First-principles data

According to PBEsol on r²SCAN+rVV10 geometries, a slab model of the monoclinic Hf0.5Zr0.5O2 (-111) surface (P21/c, free-standing, 6 cation layers) (Hf and Zr in alternate planes, bare, doped with 1 Si for Hf per 44 Å² cell, dopants in the second cation layer) (remark: not checked against measurements) has a solution energy with α-cristobalite consumed and monoclinic HfO2 released of 1.985 eV per Si and a vacuum-level offset of the doped film minus that of the undoped film (dopant-side face relative to the opposite face) of -0.35 eV.

At the LDA on r²SCAN+rVV10 geometries level, a slab model of the monoclinic ZrO2 (-111) surface (P21/c, free-standing, 6 cation layers) (bare, doped with 1 Si for Zr per 44 Å² cell, dopants in the second cation layer) (remark: not checked against measurements) shows a solution energy with α-cristobalite consumed and monoclinic ZrO2 released of 1.799 eV per Si and a vacuum-level offset of the doped film minus that of the undoped film (dopant-side face relative to the opposite face) of -0.13 eV.

At the one-shot HSE06 on r²SCAN+rVV10 orbitals and geometries level, a free-standing (101) slab of tetragonal (P42/nmc) HfO2 with 6 cation layers (indexed on a 3.6 × 3.6 × 5.2 Å cell, bare, doped with 1 Si for Hf per 45 Å² cell, dopants in the middle layers) (remark: not checked against measurements) shows a solution energy with α-cristobalite consumed and monoclinic HfO2 released of 1.067 eV per Si.